[SevenNet-l3i5 (machine-learned potential)] trigonal SrSn₂Sb₂ (P3̄m1, no. 164): elastic tensor component C11 = 33.50 GPa, elastic tensor component C12 = 39.13 GPa, elastic tensor component C13 = 16.57 GPa, elastic tensor component C33 = 22.38 GPa, elastic tensor component C44 = 8.53 GPa